r²SCAN gives Ta11W5 (Pm) a magnetic moment of 0.0 μB per atom.

r2SCAN+U predicts that NaMnVO4 (Pnma, no. 62) has a formation energy per atom of -2.3 eV atom⁻¹.

r2SCAN+rVV10 gives Pd2AsSe (P21/c, no. 14) a shear modulus of 25 GPa and an E of 71 GPa.

r²SCAN predicts that Sr3Si4 (C2/c, no. 15) has a current spin polarization (I_maj − I_min)/(I_maj + I_min) of 0.00 %, a minimum plasma frequency over all directions of 1.65 eV, a ħω_p (largest principal component) of 3.17 eV, a ρ_0λ of 33.6 10⁻¹⁶ Ω m², a resistivity times electron mean free path along the axis where the product is smallest of 20.5 10⁻¹⁶ Ω m² and a product of bulk resistivity and mean free path along the least favourable axis of 58.5 10⁻¹⁶ Ω m².